Simulation summary

Within DFT-r2SCAN, La2 O6 Se1 (No. 15) is found to have a highest polar LO phonon frequency of 915 cm^-1.

rhombohedral NdOF was studied in DFT-r2SCAN, where its highest polar LO phonon frequency equals 554 cm^-1.

Within DFT-r2SCAN, O16 Sn7 Ti1 (No. 71) is found to have a highest polar LO phonon frequency of 758 cm^-1.

Cu1 Ge1 La3 Se7 (No. 173) was studied in r2SCAN and r2SCAN+rVV10, where its highest polar LO phonon frequency equals 305 cm^-1.

Ba1 Ge1 S4 Si1 (No. 11) was studied in r2SCAN and r2SCAN+rVV10, where its highest polar LO phonon frequency equals 580 cm^-1.

ordered W0.75Mo0.25Se2 (No. 187) was studied in r2SCAN and r2SCAN+rVV10, where its highest polar LO phonon frequency equals 355 cm^-1.

Within DFT-r2SCAN, F1 K1 (No. 221) is found to have a highest polar LO phonon frequency of 323 cm^-1. When F1 K1 (Fm-3m) is measured, the zone-centre LO phonon is 330 cm⁻¹.

Within DFT-r2SCAN, Bi1 F6 Rh1 (No. 148) is found to have a highest polar LO phonon frequency of 581 cm^-1.

Al2 Ge1 Te1 (No. 122) was studied in r2SCAN and r2SCAN+rVV10, where its highest polar LO phonon frequency equals 404 cm^-1.

Within DFT-r2SCAN, B2 Cd1 F1 K1 O6 Zn2 (No. 163) is found to have a highest polar LO phonon frequency of 1356 cm^-1.

Within DFT-r2SCAN, CaCd2As2 (P-3m1) is found to have a highest polar LO phonon frequency of 217 cm^-1.

high-temperature LaBO3 was studied in DFT-r2SCAN, where its highest polar LO phonon frequency equals 1384 cm^-1.